DFT results

HSE06 (relaxed in HSE06) run on O interstitial in amorphous InGaZnO4 (cooling rate 3 K/ps), at a site where it rests at charge 0 as a peroxide ion, with O bonded to Ga at 2.04 Å, Zn at 2.13 Å, In at 2.27 Å, and O bonded to In at 2.16 Å, In at 2.20 Å (remark: a learned potential made the glass; not checked against measurements, and a related check on crystals missed; one site in one model) finished: double acceptor level (-/2-) below E_c = 1.36 eV, double acceptor level (-/2-) above E_v = 1.21 eV
r²SCAN run on O-vacancy defect in a-In-Ga-Zn-O of metal composition In:Ga:Zn = 2:1:1 (atomic), sample #8, 171 atoms (remark: a learned potential made the glass; not checked against measurements; the RPA puts such levels lower in energy) finished: E_C − ε(+2/0) with each charge state at its lowest-energy site = -0.53 eV
DD-PBE0 run on N on O's site in amorphous In-Ga-Zn oxide (In:Ga:Zn = 1:2:1), at an O site originally bonded to Ga at 1.88 Å, Ga at 1.93 Å, Ga at 1.98 Å (remark: a learned potential made the glass; not checked against measurements, and a related check on crystals missed; a single hole may be bound too weakly; one site in one model; includes a lasting rearrangement of the glass) finished: acceptor level (0/-) below E_c = 1.66 eV, acceptor level (0/-) above E_v = 2.08 eV
HSE run on interstitial O in amorphous In-Ga oxide (In:Ga = 1:5), at a site where it rests at charge 0 as a peroxide ion, with O bonded to Ga at 2.00 Å, Ga at 2.02 Å, and O bonded to Ga at 1.86 Å, In at 2.52 Å (remark: a learned potential made the glass; not checked against measurements, and a related check on crystals missed; a single hole may be bound too weakly; one site in one model) finished: acceptor level (0/-) below E_c = 0.71 eV, double acceptor level (-/2-) below E_c = 1.73 eV, acceptor level (0/-) above E_v = 2.50 eV, double acceptor level (-/2-) above E_v = 1.49 eV
HISS run on self-trapped holes (a peroxide at charge +2) in amorphous Ga-Zn oxide (Ga:Zn = 1:2), on atoms within a few Å of an O site at the top of the valence band, originally bonded to Zn at 1.86 Å, Zn at 1.87 Å, Zn at 1.87 Å (remark: a learned potential made the glass; not checked against measurements, and a related check on crystals missed; one site in one model) finished: transition level (2+/0) below E_c = 2.85 eV, transition level (2+/0) above E_v = 0.60 eV
HSE06 (relaxed in HSE06) run on O-site N dopant in amorphous InGaZnO (In/Ga/Zn = 1/4/1), mean of the values at the individual sites (remark: a learned potential made the glass; not checked against measurements, and a related check on crystals missed; the RPA puts such levels lower in energy) finished: transition level (+/-) below E_c = 1.10 eV
DD-PBE0 run on O interstitial in amorphous In-Ga-Zn-O (In:Ga:Zn = 3:1:1), site relaxing to a peroxide at q = 0, first O: d(O–In) = 2.19, 2.24 Å, second O: d(O–Zn) = 2.05 Å, d(O–In) = 2.21, 2.22 Å (remark: a learned potential made the glass; not checked against measurements, and a related check on crystals missed; a single hole may be bound too weakly; one site in one model) finished: acceptor level (0/-) below E_c = 0.66 eV, double acceptor level (-/2-) below E_c = 1.20 eV, acceptor level (0/-) above E_v = 2.35 eV, double acceptor level (-/2-) above E_v = 1.80 eV
HSE06 (relaxed in HSE06) run on amorphous Ga2O3 with one O atom replaced by N, at the position of a host O atom formerly bound to Ga (1.84 Å), Ga (1.84 Å) and Ga (1.91 Å) (remark: a learned potential made the glass; not checked against measurements, and a related check on crystals missed; the RPA puts such levels lower in energy; one site in one model; may include the glass's own relaxation) finished: transition level (+/-) below E_c = 2.00 eV
r²SCAN run on an interstitial O2 molecule in amorphous In-Ga oxide (In:Ga = 1:2), at a site beside a void where it rests at charge 0 as a triplet O2 molecule, with O bonded to no metal, and O bonded to no metal (remark: a learned potential made the glass; not checked against measurements, and a related check on crystals missed; one site in one model; includes a lasting rearrangement of the glass) finished: transition level (0/2-) below E_c = 0.37 eV, acceptor level (0/-) below E_c = 0.43 eV, double acceptor level (-/2-) below E_c = 0.31 eV
DD-PBE0 run on O2 molecule at an interstitial site in amorphous InGaZnO with an In:Ga:Zn ratio of 2:1:3, mean over sites beside voids (remark: a learned potential made the glass; not checked against measurements, and a related check on crystals missed) finished: transition level (0/2-) below E_c = 1.03 eV, acceptor level (0/-) below E_c = 1.11 eV, double acceptor level (-/2-) below E_c = 0.96 eV
rev-vdW-DF2 run on vacancy of N in free-standing monolayer h-BN (remark: the conduction band edge is a weakly bound state; such values missed their lab check) finished: donor level (+/0) below E_c = 2.53 eV, acceptor level (0/-) below E_c = 0.59 eV
HSE06 (relaxed in HSE06) run on N on O's site in amorphous Ga-Zn oxide (Ga:Zn = 5:1), at an O site originally bonded to Ga at 1.83 Å, Ga at 1.86 Å, Ga at 1.93 Å (remark: a learned potential made the glass; not checked against measurements, and a related check on crystals missed; one site in one model; includes a lasting rearrangement of the glass) finished: acceptor level (0/-) below E_c = 1.39 eV, transition level (+/-) above E_v = 1.92 eV, acceptor level (0/-) above E_v = 2.04 eV